Computed values

rev-vdW-DF2 run on tetragonal YB2C2 in #127, neutral vacant B site, 40-atom supercell finished: electronic density of states near the Fermi level (within about 0.4 eV) = 0.151 states/eV per atom